Calculated properties

Ag1 Au1 Pt3 in P-1, no. 2
functional: EAM (force field)
B0: 227 GPa

N1 Zr1 in P63/mmc, no. 194, (10-10) face, 8.3 Å film
functional: DFT-PBE
mean nearest-neighbor separation: 2.243 angstrom
film thickness (nucleus to nucleus): 6.919 angstrom
minimum interatomic distance: 2.207 angstrom

Ba2ZrSnO6 in I4/m, neutral Ba vacancy, 30-atom cell, from the pure elements
functional: DFT-PBE
defect formation enthalpy ΔHf: 8.60 eV

Nb1 Se2 Te2 W1 in P-6m2, no. 187, neutral Nb antisite on the W site, 24-atom cell
functional: vdW-DF-cx
remark: doubtful: the average over energy may be far from the value at the Fermi level itself, and can even change the other way
average DOS within approximately ±0.4 eV of the Fermi level: 0.629 states/eV per atom

L12 AgPt3, (1 1 1) face, 6.8 Å film
functional: r2SCAN+rVV10
remark: doubtful: it includes the strain energy of another functional's geometry
specific surface energy: 1.76 J m⁻²

Al1 Sc3 in Pm-3m, no. 221
functional: DFT-PBEsol
average DOS within approximately ±0.2 eV of the Fermi level: 1.369 states/eV per atom
avg. Fermi velocity vF: 2.360 10⁵ m/s

As4 Cd2 Ge1 Si1 in I-4, no. 82
functional: DFT-PBE
calculated bandgap energy: 0.22 eV

Na3VO4 in I-42m, Mo substituting for V, 1 in 4
functional: vdW-DF-cx
remark: doubtful: it includes the strain energy of another functional's geometry
energy of substitution: 3.16 eV